First-principles data

With DD-PBE0 on HSE06 geometries, we obtain for the (N<sub>i</sub> + Bi<sub>Si</sub>) complex in silicon-I (charge +1, spin 1/2, about Cs symmetry, nucleus: Si with 3 Si at 2.34 Å and 1 Bi at 2.71 Å, 6.0 Å from the atom with the most spin) (remark: sensitive to the k-mesh; the isotropic part lacks core polarization) an isotropic ²⁹Si hyperfine coupling a of -58.8 MHz and an axial ²⁹Si hyperfine coupling b (A∥ = a + 2b) of -19.8 MHz.